formula & symmetry & system & theory & remark & result \\
\hline
BaAlZn$_2$Ga$_2$ & P$\bar{3}$m1 & - & r2SCAN meta-GGA & - & volume 21.4 Å³ per atom \\
BaCaLaNbO$_6$ & I$\bar{4}$ & - & r²SCAN+D3(BJ)-ATM & doubtful & electron effective mass 1.77 electron masses \\
Cd$_2$HgZn$_3$S$_6$ & P3m1 & - & r2SCAN meta-GGA & - & volume 22.4 Å³ per atom \\
Ag$_2$WSe$_4$ & I$\bar{4}$2m & - & r²SCAN+rVV10 & - & formation energy -0.23 eV per atom \\
Na$_3$TeF & Pm$\bar{3}$m & +3.6% axial strain along [111] at fixed cross-section & r2SCAN meta-GGA & without LO-TO splitting & highest zone-center phonon 220 cm⁻¹ \\
Pt$_5$Cu & P4/mmm & same cell size and shape as Au$_5$Cu & DFT (PBEsol) & - & phonon-limited resistivity at 300 K 22.5 μΩ cm \\
Hf$_5$Te & C2/m & - & SOGGA & - & density of states within about 0.2 eV of the Fermi level 0.973 states/eV per atom \\
SrAg2PbGe & Imm2 & - & r2SCAN meta-GGA & - & formation energy -0.28 eV per atom \\
Ni2CuGa & P4/mmm & - & r2SCAN meta-GGA & - & density of states within about 0.2 eV of the Fermi level 0.300 states/eV per atom \\
W3Cr & Pm-3n & - & HSE06 hybrid DFT & doubtful & density of states within about 0.2 eV of the Fermi level 0.138 states/eV per atom \\
Hf$_4$NbVC$_6$ & C2/m & - & HSE06 hybrid DFT & - & volume 11.6 Å³ per atom \\
Pt$_3$Cu & I4/mmm & - & MGGAC & - & calculated band gap 0.00 eV \\
MgWRh$_2$ & P4/mmm & +3% equibiaxial strain in (100) & HSE06 hybrid DFT & - & density of states within about 0.2 eV of the Fermi level 0.492 states/eV per atom; mean in-plane stress, positive in tension 10.32 GPa \\
ScInZr2N4 & Cmmm & - & r2SCAN meta-GGA & - & calculated band gap 0.00 eV \\
Cu$_2$TaNbO$_6$ & C2/m & - & DFT (PBEsol) & - & static dielectric constant 15.6 \\
YNbO$_4$ & Cmc2$_1$ & - & HSE06 hybrid DFT & - & bulk modulus 112 GPa \\